Simulation summary

Crystal  Symmetry  Method  Bulk elastic modulus [GPa]
orthorhombic FeMnNi  Fmm2  PET-OMat-S (machine-learned potential)  102
cubic C4TaTi3  Pm-3m  r2SCAN meta-GGA  286